Relaxed structures from a DFT study of the reaction Sn-O-H* + SiH(NMe2)3 → Sn-O-SiH(NMe2)2* + HNMe2 (next cycle's ligand exchange; following O-H* + SnCl4 → O-SnCl3* + HCl and then O-SnCl3* + H2O → O-SnCl2(OH)* + HCl and then O-SnCl2(OH)* + H2O → O-SnCl(OH)2* + HCl and then O-SnCl(OH)2* + H2O → O-Sn(OH)3* + HCl; the grafted Sn is bonded to one O and one OH of the surface) on α-cristobalite SiO2(101) with 4.9 single silanols per nm²

They can include metastable forms, forms that only their symmetry keeps from distorting, and reference structures, such as a clean host or a free molecule. Many lattices were held, and may come from another functional. Learned potentials proposed many of the starting structures, and made any amorphous part.

A slab (6 C, 37 H, 3 N, 67 O, 33 Si and 1 Sn atoms), relaxed in r2SCAN+rVV10 with the first 40 atoms held:
147
Lattice="12.8567 0 0 -2.0524 12.6918 0 0 0 27.5" pbc="T T F"
H 7.08 2.814 6
H 3.353 5.987 6
H -0.375 9.16 6
H 8.755 12.333 6
H 1.73 0.184 6.474
H 10.859 3.357 6.474
H 7.132 6.53 6.474
H 3.405 9.703 6.474
O 5.86 1.102 7.332
O 2.133 4.275 7.332
O 11.262 7.448 7.332
O 7.535 10.621 7.332
Si 6.589 2.542 7.355
Si 2.862 5.715 7.355
Si -0.866 8.888 7.355
Si 8.264 12.061 7.355
Si 2.254 0.294 7.843
O 9.266 0.518 7.774
Si 11.383 3.467 7.843
O 5.539 3.691 7.774
Si 7.656 6.64 7.843
O 1.812 6.864 7.774
Si 3.929 9.813 7.843
O 10.942 10.037 7.774
O 0 2.816 7.898
O 9.129 5.989 7.898
O 5.402 9.162 7.898
O 1.675 12.335 7.898
Si 5.232 0.017 8.345
O 2.383 1.84 8.29
Si 1.505 3.19 8.345
O 11.512 5.013 8.29
Si 10.634 6.363 8.345
O 7.785 8.186 8.29
Si 6.907 9.536 8.345
O 4.058 11.358 8.29
O 7.806 2.577 8.414
O 4.078 5.75 8.414
O 0.351 8.923 8.414
O 9.48 12.096 8.414
Si 9.108 1.721 8.849
Si 10.78 11.239 8.85
O 10.409 2.676 8.866
Si 5.377 4.893 8.854
O 6.681 5.848 8.865
Si 1.647 8.063 8.851
O 2.953 9.018 8.868
O -0.772 12.192 8.866
O 5.242 0.649 9.832
O 1.555 3.842 9.818
O 10.666 7.003 9.824
O 6.917 10.148 9.843
O 8.933 1.139 10.348
O 1.417 7.476 10.337
O 10.572 10.669 10.345
O 5.185 4.318 10.35
O 0.128 2.135 11.187
O 9.217 5.341 11.243
Si 4.6 0.399 11.29
Si 0.896 3.563 11.258
Si 10.01 6.754 11.272
O 5.468 8.497 11.303
Si 6.292 9.886 11.305
O 1.813 11.649 11.282
O -0.146 4.749 11.598
O 8.998 7.966 11.606
O 3.582 1.587 11.667
O 5.291 11.11 11.673
Si 9.457 1.368 11.864
Si 5.685 4.515 11.88
Si 1.934 7.64 11.861
Si -1.753 10.861 11.862
O 3.401 6.992 12.024
O -0.289 10.205 12.029
O 10.922 0.743 12.103
O 7.158 3.884 12.083
O 9.56 2.929 12.243
Si 12.475 1.115 12.344
O 5.807 6.076 12.278
O 2.085 9.198 12.267
O -1.609 12.422 12.258
O 5.802 0.444 12.385
O 2.045 3.58 12.392
Si 8.691 4.289 12.364
O 11.176 6.749 12.391
Si 4.916 7.42 12.396
O 7.461 9.903 12.422
Si 1.247 10.58 12.371
Si -0.373 5.867 12.75
Si 5.083 12.305 12.729
O 8.415 0.585 12.832
Si 3.367 2.739 12.801
O 4.653 3.723 12.838
O 0.901 6.864 12.838
Si 8.813 9.076 12.776
O 10.058 10.105 12.837
O -0.162 1.855 13.781
O 8.839 4.94 13.846
O 1.397 11.211 13.837
O 5.114 7.996 13.889
H 0.69 1.688 14.213
O -0.708 5.137 14.165
H 9.739 5.066 14.176
O 8.711 8.378 14.234
O 4.748 11.698 14.229
O 3.039 2.11 14.25
H -0.398 4.227 14.265
H 8.13 7.614 14.317
H 4.491 8.587 14.354
H 5.294 10.979 14.574
H 3.707 1.573 14.727
H -0.875 10.057 14.79
H 8.078 11.285 14.79
H 10.246 1.058 15.044
H -0.985 12.53 15.179
H 5.75 0.747 15.321
Sn 2.492 11.274 15.447
O 4.868 0.522 15.642
H 10.769 9.019 15.558
O 3.731 9.718 15.558
C -1.17 9.594 15.734
C 8.477 11.203 15.814
H 9.025 10.265 15.879
H -0.38 8.891 16.03
C 10.658 0.902 16.051
N 9.318 12.333 16.144
H 11.321 1.738 16.276
H 3.414 9.173 16.292
Si -1.843 12.237 16.361
H 7.618 11.142 16.502
H 2.507 1.082 16.726
H 9.817 0.925 16.762
N -1.33 10.621 16.763
H 0.469 10.882 16.923
O 1.456 10.802 17.017
N 0.609 0.708 17.544
C 1.936 1.288 17.633
H 1.875 2.379 17.748
H 10.162 9.539 17.995
C 11.13 10.058 18.049
H -0.975 9.336 18.39
H 2.506 0.887 18.483
H 11.665 0.524 18.602
C 12.636 1.014 18.691
H 12.467 2.097 18.777
H 11.057 10.851 18.798
H 0.248 0.681 19.63

A slab (6 C, 37 H, 3 N, 67 O, 33 Si and 1 Sn atoms), relaxed in r2SCAN+rVV10 with the first 40 atoms held:
147
Lattice="12.8567 0 0 -2.0524 12.6918 0 0 0 27.5" pbc="T T F"
H 7.08 2.814 6
H 3.353 5.987 6
H -0.375 9.16 6
H 8.755 12.333 6
H 1.73 0.184 6.474
H 10.859 3.357 6.474
H 7.132 6.53 6.474
H 3.405 9.703 6.474
O 5.86 1.102 7.332
O 2.133 4.275 7.332
O 11.262 7.448 7.332
O 7.535 10.621 7.332
Si 6.589 2.542 7.355
Si 2.862 5.715 7.355
Si -0.866 8.888 7.355
Si 8.264 12.061 7.355
Si 2.254 0.294 7.843
O 9.266 0.518 7.774
Si 11.383 3.467 7.843
O 5.539 3.691 7.774
Si 7.656 6.64 7.843
O 1.812 6.864 7.774
Si 3.929 9.813 7.843
O 10.942 10.037 7.774
O 0 2.816 7.898
O 9.129 5.989 7.898
O 5.402 9.162 7.898
O 1.675 12.335 7.898
Si 5.232 0.017 8.345
O 2.383 1.84 8.29
Si 1.505 3.19 8.345
O 11.512 5.013 8.29
Si 10.634 6.363 8.345
O 7.785 8.186 8.29
Si 6.907 9.536 8.345
O 4.058 11.358 8.29
O 7.806 2.577 8.414
O 4.078 5.75 8.414
O 0.351 8.923 8.414
O 9.48 12.096 8.414
Si 1.645 8.066 8.842
Si 10.773 11.238 8.842
Si 9.111 1.719 8.854
O 10.409 2.679 8.864
Si 5.378 4.894 8.859
O 6.682 5.848 8.866
O 2.956 9.013 8.872
O -0.772 12.184 8.87
O 5.262 0.635 9.837
O 1.571 3.835 9.82
O 10.684 7.007 9.824
O 6.913 10.138 9.851
O 1.38 7.471 10.319
O 10.491 10.657 10.319
O 8.981 1.13 10.354
O 5.198 4.343 10.37
O 0.278 2.013 11.187
O 9.313 5.271 11.218
Si 4.704 0.319 11.32
Si 0.971 3.473 11.265
Si 10.077 6.694 11.28
O 1.966 11.544 11.294
O 5.615 8.441 11.38
Si 6.384 9.865 11.355
O 3.64 1.463 11.733
O -0.133 4.588 11.656
O 9.047 7.858 11.696
O -0.225 10.093 11.703
O 3.46 6.958 11.838
Si 1.974 7.575 11.812
Si -1.688 10.764 11.779
O 5.362 11.035 11.8
Si 9.532 1.329 11.868
Si 5.724 4.479 11.9
O 7.215 3.876 12.049
O 11.013 0.717 12.085
Si 12.577 1.01 12.338
O 9.626 2.891 12.262
Si 8.752 4.245 12.346
O 2.088 9.106 12.328
Si 1.234 10.493 12.292
O -1.533 12.302 12.253
O 5.915 0.388 12.388
O 2.137 3.519 12.378
O 5.805 6.02 12.396
O 11.275 6.679 12.372
Si 4.924 7.374 12.388
O 7.62 9.897 12.399
Si -0.302 5.768 12.745
O 8.519 0.55 12.846
Si 3.439 2.654 12.82
O 4.733 3.623 12.846
O 1.014 6.71 12.795
Si 8.92 9.029 12.811
O 10.235 9.971 12.837
Si 5.187 12.262 12.847
O 1.05 11.132 13.736
O -0.028 1.694 13.803
O 8.889 4.927 13.82
O 4.865 7.956 13.904
H 0.903 1.777 14.076
H 4.222 8.651 14.111
H 9.792 5.03 14.15
O -0.63 5.12 14.209
O 3.052 2.081 14.281
H -0.364 4.198 14.322
O 8.807 8.413 14.309
H 8.239 7.642 14.407
H 0.261 8.517 14.382
O 5.013 11.782 14.382
H 4.362 11.076 14.605
H 3.682 1.513 14.791
H 5.552 0.216 15.286
H 1.707 8.058 15.289
H -1.395 9.993 15.309
O 3.155 10.095 15.335
H -0.621 12.477 15.308
C 0.633 8.223 15.364
Sn 1.543 11.356 15.624
O 4.671 0.352 15.671
H 0.131 7.293 15.654
H 3.632 9.87 16.141
O -0.132 12.306 16.123
N 0.331 9.315 16.317
C -1.128 9.583 16.286
H 11.17 8.651 16.416
H -1.411 10.302 17.052
H 2.413 8.501 17.635
Si 1.188 9.307 17.849
H -0.923 7.486 18.046
N 1.795 10.971 18.012
H 3.576 12.101 17.985
H 3.827 10.343 18.083
H 3.264 0.284 18.319
C 3.199 11.171 18.418
H -0.106 11.815 18.45
C 0.943 11.982 18.684
C -0.761 7.789 19.081
N 0.209 8.872 19.163
H 11.129 8.099 19.497
H 3.277 11.229 19.51
H -0.415 6.908 19.637
H 1.098 11.942 19.767
C 0.588 9.186 20.529
H 1.407 9.909 20.552
H 0.922 8.288 21.067
H -0.256 9.617 21.082

A slab (4 C, 30 H, 2 N, 67 O, 33 Si and 1 Sn atoms), relaxed in r2SCAN+rVV10 with the first 40 atoms held:
137
Lattice="12.8567 0 0 -2.0524 12.6918 0 0 0 27.5" pbc="T T F"
H 7.08 2.814 6
H 3.353 5.987 6
H -0.375 9.16 6
H 8.755 12.333 6
H 1.73 0.184 6.474
H 10.859 3.357 6.474
H 7.132 6.53 6.474
H 3.405 9.703 6.474
O 5.86 1.102 7.332
O 2.133 4.275 7.332
O 11.262 7.448 7.332
O 7.535 10.621 7.332
Si 6.589 2.542 7.355
Si 2.862 5.715 7.355
Si -0.866 8.888 7.355
Si 8.264 12.061 7.355
Si 2.254 0.294 7.843
O 9.266 0.518 7.774
Si 11.383 3.467 7.843
O 5.539 3.691 7.774
Si 7.656 6.64 7.843
O 1.812 6.864 7.774
Si 3.929 9.813 7.843
O 10.942 10.037 7.774
O 0 2.816 7.898
O 9.129 5.989 7.898
O 5.402 9.162 7.898
O 1.675 12.335 7.898
Si 5.232 0.017 8.345
O 2.383 1.84 8.29
Si 1.505 3.19 8.345
O 11.512 5.013 8.29
Si 10.634 6.363 8.345
O 7.785 8.186 8.29
Si 6.907 9.536 8.345
O 4.058 11.358 8.29
O 7.806 2.577 8.414
O 4.078 5.75 8.414
O 0.351 8.923 8.414
O 9.48 12.096 8.414
Si 1.649 8.064 8.85
Si 9.108 1.719 8.853
O 10.408 2.676 8.867
Si 5.377 4.892 8.855
O 6.681 5.847 8.866
O 2.953 9.019 8.867
Si 10.782 11.238 8.851
O -0.774 12.196 8.865
O 5.236 0.669 9.824
O 1.532 3.848 9.813
O 10.634 7.005 9.828
O 6.935 10.174 9.826
O 1.438 7.468 10.335
O 10.597 10.655 10.345
O 8.939 1.133 10.355
O 5.186 4.319 10.355
O 0.086 2.18 11.226
O 5.501 8.489 11.244
Si 4.569 0.429 11.273
Si 0.863 3.603 11.253
O 9.21 5.354 11.28
Si 9.989 6.777 11.289
Si 6.287 9.9 11.272
O 1.77 11.689 11.254
O 3.566 1.633 11.645
O -0.164 4.803 11.584
O 8.979 7.987 11.649
O 5.247 11.103 11.61
Si 9.433 1.352 11.884
Si 5.669 4.524 11.889
Si 1.945 7.675 11.858
Si -1.743 10.873 11.866
O 7.138 3.892 12.119
O 3.413 7.036 12.065
O -0.28 10.234 12.087
O 10.904 0.755 12.159
O 2.097 9.24 12.219
O -1.615 12.445 12.218
O 9.513 2.914 12.265
O 5.801 6.086 12.276
O 5.776 0.46 12.368
Si 12.463 1.127 12.368
O 2.025 3.641 12.373
Si 8.676 4.294 12.389
O 11.169 6.792 12.396
Si 4.944 7.452 12.373
O 7.441 9.956 12.401
Si 1.266 10.621 12.381
Si -0.374 5.918 12.744
Si 5.032 12.283 12.68
O 8.381 0.536 12.83
Si 3.33 2.774 12.784
O 0.904 6.91 12.835
Si 8.79 9.132 12.791
O 10.056 10.131 12.837
O 4.628 3.744 12.851
O -0.134 1.797 13.832
O 5.202 8.117 13.823
O 1.511 11.257 13.825
O 8.835 4.926 13.875
H 0.791 1.786 14.134
O 4.676 11.547 14.142
O 2.933 2.134 14.21
O -0.698 5.19 14.164
H 9.729 5.151 14.166
H -0.375 4.288 14.28
O 8.631 8.51 14.276
H 5.152 10.714 14.289
H 7.837 7.986 14.429
H 4.486 8.536 14.366
H 6.586 2.071 14.585
H 3.571 1.546 14.685
H 8.213 2.256 15.286
H 7.093 3.627 15.256
C 7.156 2.542 15.389
O 3.56 9.446 15.381
Sn 2.676 11.26 15.422
O 4.667 0.614 15.527
H 3.001 8.859 15.905
H 5.845 12.374 16.141
H 0.427 10.744 16.321
N 6.615 2.161 16.685
O 1.288 10.767 16.753
Si 5.459 0.958 16.904
H 5.743 10.745 16.853
C 5.501 11.802 17.001
N 4.044 11.956 17.186
H 7.155 3.937 17.674
C 7.229 2.851 17.804
H 8.293 2.596 17.904
H 6.032 12.158 17.891
H 4.643 1.255 18.099
H 3.874 10.235 18.395
C 3.642 11.302 18.45
H 2.571 11.413 18.608
H 6.727 2.587 18.74
H 4.192 11.737 19.293
